Compound & Case & Method & Remark & Direct nonradiative multiphonon hole capture cross section at T = 300 K, initial charge state 0 [cm²] \\
\hline
monoclinic HfO$_{2}$ & $\mathrm{Ag_{Hf}}$ center, M$_{tot}$ = 0 μ_B at q = +1, M$_{tot}$ = 1 μ_B at q = 0 & HISS + one-dimensional multiphonon theory with HSE06 coupling & one charge is never the lowest (negative U); the carrier changes its orbital on the way; one vibration describes it poorly; the host also self-traps holes; such values missed their lab check badly, and real capture can be far faster & 4.9e-22 \\
Ge & $\mathrm{Ir_{Ge}}$ center, M$_{tot}$ = 0 μ_B at q = +1, M$_{tot}$ = 1 μ_B at q = 0 & r2SCAN + one-dimensional multiphonon theory with HSE06 coupling & other routes probably dominate; such values missed their lab check badly, and real capture can be far faster & 2.5e-16 \\